Hf2ZrPdNiCuAl3 (Pm) by HISS+SOC (remark: doubtful: it includes the strain energy of another functional's geometry) → energy of mixing from Zr3PdNiCuAl3 and Hf3PdNiCuAl3 in the P-6 structure -1.448 meV/atom